Calculated properties

When CrMnB [Fddd, no. 70] is calculated with GGA-PBE, the volume is 9.1 Å³/atom. When GaAsO$_{3}$ [R-3, no. 148] is calculated with HSE, the calculated band gap is 4.94 eV. We ran r²SCAN on MnNiP [F-43m, no. 216] and found that its volume is 13.4 Å³/atom. When CsCuMo2O8 [P-3m1] is calculated with HSE, the calculated least direct gap is 2.40 eV. We ran GGA-PBE on BaZn(CO$_{3}$)$_{2}$ [R-3c, no. 167] and found that its formation energy is -1.83 eV/atom. When Ra$_{2}$Ba$_{3}$Br$_{10}$ [Immm, no. 71] is calculated with r2SCAN+rVV10, the magnetic moment is 0.00 μB/atom. We ran r2SCAN+U on Cs$_{2}$MnF$_{5}$ [P4/mmm, no. 123] and found that its density is 3.97 g/cm³ and its energy above competing phases is -35 meV/atom. We ran r²SCAN on YRh$_{2}$SnSi [P4/nmm, no. 129] and found that its magnetic moment is 0.00 μB/atom.